Simulation summary

## Sn3S4Se2 (space group #12)
HSE06@PBE results
calculated smallest direct gap: 1.735 eV

## Bi2O2Se (bismuth oxyselenide) (space group #15), (100) face, 12.4 Å slab
r²SCAN results
calculated smallest direct gap: 1.876 eV

## SnPb4S5 (space group #12), (110) face, 7.8 Å slab
r²SCAN results
calculated smallest direct gap: 1.645 eV

## In3NAsSb (space group #8), (010) face, 8.2 Å slab
HSE06 results
calculated smallest direct gap: 1.189 eV

## KAuO2 (potassium aurate) (space group #63), (100) face, 10.8 Å slab
HSE06 results
calculated smallest direct gap: 3.118 eV

## BSe (boron monoselenide) (space group #164)
HSEsol results
calculated smallest direct gap: 4.109 eV
orientationally averaged effective hole mass (harmonic average): 0.614 m₀

## Hg3BeTe4 (space group #121)
r²SCAN results
calculated smallest direct gap: 0.394 eV

## SnTiS3Se (space group #8), 2D sheet, 1 monolayer
HISS results
calculated smallest direct gap: 1.698 eV

## HfRb4Te4 (space group #121), (110) face, 5.2 Å slab
HSE06 results
calculated smallest direct gap: 2.640 eV

## Ge2STe (space group Pmc21), sheet, 4 layers
SG4 results
calculated smallest direct gap: 0.419 eV

## Mo2S3Te (space group #12), 2D sheet, 3L
r²SCAN+D3(BJ) results
calculated smallest direct gap: 1.442 eV

## MgBeSn2As4 (space group I-4), (100) surface, 14.4 Å film
r²SCAN+D3(BJ) results
calculated smallest direct gap: 1.224 eV